DFT results

Calculations on CaLa2As2Te (space group No. 156) with r2SCAN+rVV10 yield a shear modulus of 36 GPa and a Young's modulus of 88 GPa.

Calculations on Co2PdPtGe2 (cobalt palladium platinum germanide) (space group No. 99) with r²SCAN yield a shear modulus of 36 GPa and a Young's modulus of 100 GPa.

With r2SCAN+rVV10, we obtain for BaMgSe2 (barium magnesium selenide) (space group No. 62) a shear modulus of 25 GPa and a Young's modulus of 63 GPa.

Calculations on Na2Li2Mn2P2S (space group No. 107) with r²SCAN yield a shear modulus of 34 GPa and a Young's modulus of 82 GPa.

Calculations on Bi2V2O7 (space group Cc) with r2SCAN+U yield a shear modulus of 45 GPa and a Young's modulus of 118 GPa.

Calculations on Ti2TaO6 (titanium tantalum oxide) (space group No. 113) with r2SCAN+U yield a shear modulus of 106 GPa and a Young's modulus of 275 GPa.

Calculations on CuAl2O4 (copper aluminum oxide) (space group No. 132) with r2SCAN+U yield a shear modulus of 40 GPa and a Young's modulus of 109 GPa.

With r²SCAN, we obtain for TcNi2B2 (technetium nickel boride) (space group No. 12) a shear modulus of 103 GPa and a Young's modulus of 275 GPa.

Calculations on B3NO6 (space group No. 1) with r²SCAN yield a shear modulus of 10 GPa and a Young's modulus of 24 GPa.

Calculations on intermetallic VFe4Co (space group No. 123) with r²SCAN yield a shear modulus of 95 GPa and a Young's modulus of 240 GPa.

With r2SCAN+U, we obtain for Na2MnFe2(PO4)3 (space group C2/c) a shear modulus of 52 GPa and a Young's modulus of 136 GPa.

Calculations on NaNi3O6 (sodium nickel oxide) (space group No. 8) with r2SCAN+U+rVV10 yield a shear modulus of 39 GPa and a Young's modulus of 100 GPa.